Computed values

Compound & Symmetry & Case & Theory & Remark & Most positive thermodynamically stable charge state [e] \\
\hline
ordered In$_{0.5}$Al$_{0.5}$P & P$\bar{4}$m2, no. 115 & Zr substituting for In (ZrIn) & DD-RSH-CAM & a lower state may be missing; a further charge may be stable; this method missed its lab check & 1 \\